DFT results

diffusion of the Al self-interstitial along the coincidence interface of Al3Sc(111) with Ta-terminated WC-type TaN(0001), matched at 1:4 surface cells, rotated by 0°, TaN strained by -1.6% and -1.6% by PBEsol (remark: the same calculation in r2SCAN missed its lab check; an idealized interface) → segregation energy from the same defect in bulk Al3Sc (negative if bound) -0.98 eV
diffusion of the Sc self-interstitial along the coincidence interface of Al3Sc(111) with two sheets of graphene, supercell with 3:16 surface unit cells, rotation angle 30°, in-plane strains in graphene of 1.8% and 1.8% by r2SCAN+rVV10 (remark: the same calculation in r2SCAN missed its lab check; an idealized interface; the defect's lowest form includes an antisite, and might come apart) → segregation energy from the same defect in bulk Al3Sc (negative if bound) -4.15 eV